{"compound": "Pr4Na2O2Cl9", "space_group": "P21/m", "system": "at a temperature of 300 K", "method": "r2SCAN", "3rd-order/2nd-order force ratio in percent for thermal displacements with classical statistics": 20, "percentage share of four-phonon interactions in the scattering of heat-conducting phonons": 15, "coherences' conductivity κC as a percentage of total lattice thermal conductivity": 41}
{"compound": "WTaCa2O6", "space_group": "P21/c", "system": "at a temperature of 300 K", "method": "r2SCAN+U", "3rd-order/2nd-order force ratio in percent for thermal displacements with classical statistics": 16, "percentage share of four-phonon interactions in the scattering of heat-conducting phonons": 8, "coherences' conductivity κC as a percentage of total lattice thermal conductivity": 8}
{"compound": "ScYS3", "space_group": "Pnma", "system": "at a temperature of 600 K", "method": "r2SCAN", "3rd-order/2nd-order force ratio in percent for thermal displacements with classical statistics": 22, "percentage share of four-phonon interactions in the scattering of heat-conducting phonons": 15, "coherences' conductivity κC as a percentage of total lattice thermal conductivity": 31}
{"compound": "langasite TaFe3Ba3Si2O14", "system": "at a temperature of 300 K", "method": "r2SCAN+U", "3rd-order/2nd-order force ratio in percent for thermal displacements with classical statistics": 16, "percentage share of four-phonon interactions in the scattering of heat-conducting phonons": 9, "coherences' conductivity κC as a percentage of total lattice thermal conductivity": 21}
{"compound": "ZnInMoO4", "space_group": "Imma", "system": "at 300 K", "method": "r2SCAN+U", "3rd-order/2nd-order force ratio in percent for thermal displacements with classical statistics": 17, "percentage share of four-phonon interactions in the scattering of heat-conducting phonons": 5, "coherences' conductivity κC as a percentage of total lattice thermal conductivity": 1}
{"compound": "Al2MgTe2Se2", "space_group": "P1", "system": "at a temperature of 300 K", "method": "r2SCAN+rVV10", "3rd-order/2nd-order force ratio in percent for thermal displacements with classical statistics": 18, "percentage share of four-phonon interactions in the scattering of heat-conducting phonons": 8, "coherences' conductivity κC as a percentage of total lattice thermal conductivity": 1}
{"compound": "double perovskite FeCoLa2O6", "space_group": "R-3", "system": "at a temperature of 600 K", "method": "r2SCAN+U", "3rd-order/2nd-order force ratio in percent for thermal displacements with classical statistics": 20, "percentage share of four-phonon interactions in the scattering of heat-conducting phonons": 26, "coherences' conductivity κC as a percentage of total lattice thermal conductivity": 35}
{"compound": "CuMg2Ba2P3", "space_group": "P63/mmc", "system": "at a temperature of 300 K", "method": "r2SCAN", "3rd-order/2nd-order force ratio in percent for thermal displacements with classical statistics": 19, "percentage share of four-phonon interactions in the scattering of heat-conducting phonons": 7, "coherences' conductivity κC as a percentage of total lattice thermal conductivity": 4}
{"compound": "CaNiC2O6", "space_group": "R-3", "system": "at a temperature of 600 K", "method": "r2SCAN+U", "3rd-order/2nd-order force ratio in percent for thermal displacements with classical statistics": 18, "percentage share of four-phonon interactions in the scattering of heat-conducting phonons": 19, "coherences' conductivity κC as a percentage of total lattice thermal conductivity": 15}
{"compound": "TlV3O8", "space_group": "P21/m", "system": "at 300 K", "method": "r2SCAN", "3rd-order/2nd-order force ratio in percent for thermal displacements with classical statistics": 15, "percentage share of four-phonon interactions in the scattering of heat-conducting phonons": 13, "coherences' conductivity κC as a percentage of total lattice thermal conductivity": 29}
{"compound": "YScAs2O8", "space_group": "I-4m2", "system": "at a temperature of 600 K", "method": "r2SCAN", "3rd-order/2nd-order force ratio in percent for thermal displacements with classical statistics": 20, "percentage share of four-phonon interactions in the scattering of heat-conducting phonons": 12, "coherences' conductivity κC as a percentage of total lattice thermal conductivity": 18}
{"compound": "La4N2S3", "space_group": "Pnnm", "system": "at a temperature of 600 K", "method": "r2SCAN", "3rd-order/2nd-order force ratio in percent for thermal displacements with classical statistics": 20, "percentage share of four-phonon interactions in the scattering of heat-conducting phonons": 12, "coherences' conductivity κC as a percentage of total lattice thermal conductivity": 16}
{"compound": "SrMg3(P2O7)2", "space_group": "P21/c", "system": "at 600 K", "method": "r2SCAN", "3rd-order/2nd-order force ratio in percent for thermal displacements with classical statistics": 18, "percentage share of four-phonon interactions in the scattering of heat-conducting phonons": 10, "coherences' conductivity κC as a percentage of total lattice thermal conductivity": 33}
{"compound": "RhSbSe", "space_group": "P213", "system": "at a temperature of 300 K", "method": "r2SCAN", "3rd-order/2nd-order force ratio in percent for thermal displacements with classical statistics": 13, "percentage share of four-phonon interactions in the scattering of heat-conducting phonons": 4, "coherences' conductivity κC as a percentage of total lattice thermal conductivity": 1}
{"compound": "β-YPS", "system": "at a temperature of 300 K", "method": "r2SCAN", "3rd-order/2nd-order force ratio in percent for thermal displacements with classical statistics": 13, "percentage share of four-phonon interactions in the scattering of heat-conducting phonons": 14, "coherences' conductivity κC as a percentage of total lattice thermal conductivity": 3}
{"compound": "CdGeAsP", "space_group": "Cc", "system": "at a temperature of 600 K", "method": "r2SCAN", "3rd-order/2nd-order force ratio in percent for thermal displacements with classical statistics": 24, "percentage share of four-phonon interactions in the scattering of heat-conducting phonons": 19, "coherences' conductivity κC as a percentage of total lattice thermal conductivity": 2}
{"compound": "PdMgO3", "space_group": "R3c", "system": "at a temperature of 600 K", "method": "r2SCAN", "3rd-order/2nd-order force ratio in percent for thermal displacements with classical statistics": 19, "percentage share of four-phonon interactions in the scattering of heat-conducting phonons": 5, "coherences' conductivity κC as a percentage of total lattice thermal conductivity": 3}
{"compound": "Sn3TiO8", "space_group": "Immm", "system": "at a temperature of 300 K", "method": "r2SCAN", "3rd-order/2nd-order force ratio in percent for thermal displacements with classical statistics": 14, "percentage share of four-phonon interactions in the scattering of heat-conducting phonons": 4, "coherences' conductivity κC as a percentage of total lattice thermal conductivity": 2}
{"compound": "Ni2P2Se3S3", "space_group": "P1", "system": "at a temperature of 600 K", "method": "r2SCAN+rVV10", "3rd-order/2nd-order force ratio in percent for thermal displacements with classical statistics": 22, "percentage share of four-phonon interactions in the scattering of heat-conducting phonons": 7, "coherences' conductivity κC as a percentage of total lattice thermal conductivity": 4}
{"compound": "Dy3NiAlS7", "space_group": "P63", "system": "at 300 K", "method": "r2SCAN", "3rd-order/2nd-order force ratio in percent for thermal displacements with classical statistics": 18, "percentage share of four-phonon interactions in the scattering of heat-conducting phonons": 6, "coherences' conductivity κC as a percentage of total lattice thermal conductivity": 11}
{"compound": "MoZnMg2N4", "space_group": "I-42m", "system": "at a temperature of 600 K", "method": "r2SCAN", "3rd-order/2nd-order force ratio in percent for thermal displacements with classical statistics": 21, "percentage share of four-phonon interactions in the scattering of heat-conducting phonons": 9, "coherences' conductivity κC as a percentage of total lattice thermal conductivity": 3}
{"compound": "Zn2PdO4", "space_group": "Imma", "system": "at 600 K", "method": "r2SCAN", "3rd-order/2nd-order force ratio in percent for thermal displacements with classical statistics": 23, "percentage share of four-phonon interactions in the scattering of heat-conducting phonons": 13, "coherences' conductivity κC as a percentage of total lattice thermal conductivity": 6}
{"compound": "Ga4SrO7", "space_group": "Pmn21", "system": "at a temperature of 300 K", "method": "r2SCAN", "3rd-order/2nd-order force ratio in percent for thermal displacements with classical statistics": 17, "percentage share of four-phonon interactions in the scattering of heat-conducting phonons": 16, "coherences' conductivity κC as a percentage of total lattice thermal conductivity": 34}
{"compound": "zirconium(IV) molybdate", "space_group": "C2/m", "system": "at a temperature of 300 K", "method": "r2SCAN+rVV10", "3rd-order/2nd-order force ratio in percent for thermal displacements with classical statistics": 14, "percentage share of four-phonon interactions in the scattering of heat-conducting phonons": 23, "coherences' conductivity κC as a percentage of total lattice thermal conductivity": 20}